Simulation summary

DFT-PBE gives hexagonal MnRbBr3 (space group P63/mmc) (ferromagnetic (0001) sheets with alternating magnetization) a net magnetization of 0.00 μ_B/atom.

DFT-PBEsol gives FeCoMn2 (space group Fm-3m) (remark: doubtful) a net magnetization of 1.74 μ_B/atom.

PBE+U gives trigonal Fe2MnAg3O6 (space group P-3m1) a net magnetization of 0.00 μ_B/atom.

DFT-PBEsol predicts that rhombohedral Ni3ZnO4 (space group R-3m) (+2% biaxial strain in (0001), no Poisson relaxation) has a net magnetization of 0.00 μ_B/atom.

WC gives cubic InV3N4 (space group Pm-3m) (remark: not the ground state) a net magnetization of 0.44 μ_B/atom.

PBE+U gives monoclinic GdK3O3 (space group C2/m) a net magnetization of 1.00 μ_B/atom.

DFT-PBEsol gives rhombohedral Al2CuCo (space group R3m) a net magnetization of 0.23 μ_B/atom.

LDA+U predicts that orthorhombic Ni2Rb3KO4 (space group Amm2) has a net magnetization of 0.40 μ_B/atom.

DFT-PBEsol gives trigonal NiCrSe2 (space group P-3m1) a net magnetization of 0.57 μ_B/atom.

PBE+D3(BJ) gives BiVS4 (space group P2/m) (+3% biaxial strain in the (100) plane, other dimensions held) a net magnetization of 0.03 μ_B/atom.

DFT-PBE gives orthorhombic Mn2Ca2SiGe3 (space group Immm) a net magnetization of 0.74 μ_B/atom.

DFT (LDA) gives Zr2WTiO8 (space group Pm) a net magnetization of 0.00 μ_B/atom.

PBE+U gives orthorhombic InCuF4 (space group Cmmm) ([010], [100] shear strain component = +1.8%) a net magnetization of 0.02 μ_B/atom.

LAK gives Fe2Co2N (space group P4/mmm) (-3.6% biaxial strain in the (001) plane) a net magnetization of 1.79 μ_B/atom.

DFT-PBE gives trigonal IrCo (space group P-3m1) a net magnetization of 0.82 μ_B/atom.

DFT (LDA) predicts that tetragonal Ni6FeMn (space group P4/mmm) (+1.5% equibiaxial strain in (001)) has a net magnetization of 1.18 μ_B/atom.